Computed values

r2SCAN+rVV10 run on La4IrSe2S (100) surface [P2/m], a half-occupied layer of SeS termination above La finished: mean of the two principal surface stresses (tension positive) = -0.6 N/m
r2SCAN+rVV10 run on C12H8MnN4S2 [C2/c], (110) surface, ending in 2 H (out of C3H2NS) over 2 C, C2H2, CNS, H, H, CH, C3NS (out of C3H2NS) and C finished: mean of the two principal surface stresses (tension positive) = 0.1 N/m
r2SCAN meta-GGA run on tantalum nickel boride TaNiB [Cmcm], (010) facet, Ni termination above Ta finished: mean of the two principal surface stresses (tension positive) = 3.3 N/m
r2SCAN meta-GGA run on Y-Pt-Al compound Y2Pt6Al [C2/m], (100) facet, Y termination above 2 Pt finished: mean of the two principal surface stresses (tension positive) = 1.7 N/m
r2SCAN+rVV10 run on La5Si2P2 (110) surface [Cmce], a half-occupied layer of La termination above La and Si finished: mean of the two principal surface stresses (tension positive) = 1.9 N/m
r2SCAN meta-GGA run on barium calcium rhenium oxide Ba2CaReO6 [P-1], (100) facet, a half-occupied layer of Ca termination above BaO2 finished: mean of the two principal surface stresses (tension positive) = 0.4 N/m
r2SCAN meta-GGA run on L12 PdCu3 (111) surface [Pm-3m], PdCu3 termination above PdCu3 finished: mean of the two principal surface stresses (tension positive) = 1.7 N/m
r2SCAN meta-GGA run on scandium vanadium phosphide ScVP [P4/nmm], (001) facet, Sc termination above P finished: mean of the two principal surface stresses (tension positive) = 0.4 N/m
r2SCAN meta-GGA run on Fe-Ir compound Fe3Ir8 [C2/m], (31-2) facet, Fe3Ir8 termination above Fe3Ir8 finished: mean of the two principal surface stresses (tension positive) = 3.4 N/m
r2SCAN meta-GGA run on hafnium indium boride Hf3InB [Pm-3m], (111) facet, a half-occupied layer of B termination above Hf3In finished: mean of the two principal surface stresses (tension positive) = 2.3 N/m
r2SCAN meta-GGA run on Ni-Pt compound Ni2Pt [C2/m], (11-2) facet, Ni2Pt termination above Ni2Pt finished: mean of the two principal surface stresses (tension positive) = 2.3 N/m
r2SCAN+rVV10 run on BaSm2S4 [Pnma], (100) surface, ending in Ba over S (remark: 4f levels left out) finished: mean of the two principal surface stresses (tension positive) = 0.0 N/m